r2SCAN run on Cu substituting for Ru at the Σ9 (221)[1-10] symmetric tilt grain boundary in CsCl-type RuAl, one solute atom per 0.80 nm² (remark: not checked against measurements) finished: lowest segregation energy, referenced to a substitutional site in bulk RuAl (negative values favour segregation) = -0.18 eV